Calculated properties

formula  space group  case  functional  remark  base-10 logarithm of the mass-action constant for pair formation at 100 °C (dilute solution, concentrations per host atom)  base-10 logarithm of the mass-action constant for pair formation at 400 °C (dilute solution, concentrations per host atom)
molybdenum  #229  substitutional-interstitial Cu-H pair (Cu on the Mo site), 108-site supercell  PBEsol on rescaled r²SCAN geometries  not checked against measurements; only an order of magnitude, with no vibrational entropy  6.2  3.7